Simulation summary

[r2SCAN+rVV10] rearranged configuration of clean monoclinic HfO2(001) after HF adsorption at 5.7 molecules/nm², 1.05 nm² cell (remark: a rebuilt layer, which a real surface needn't reach): ⟨q_Bader⟩ before modification, surface O sites taking up 1 added H = -1.27 e, average Bader charge on surface O atoms with 1 added H, after surface modification = -1.29 e, pre-modification average O–Hf back-bond distance (bonds that remain unbroken) at surface O sites that bind 1 added H = 1.955 angstrom, mean d(O–Hf) of intact back bonds, post-modification, surface O with 1 added H = 2.118 angstrom
[r2SCAN+rVV10] clean p(2×2)-reconstructed Si(100) surface with asymmetric (buckled) dimers after uptake of 16.9 F atoms/nm², 1.18 nm² cell (remark: a rebuilt layer, which a real surface needn't reach): mean Bader charge of lifted surface Si bonded to 3 F from the added atoms, before modification = -0.35 e, mean Bader charge on the modified surface, lifted Si bonded to 3 added F = 2.46 e, bond length d_avg before modification (unbroken backbonds to Si neighbors, lifted surface Si coordinated to 3 added F) = 2.332 angstrom, average length of the intact Si–Si back bonds after surface modification, for a lifted surface Si bonded to 3 added F = 2.367 angstrom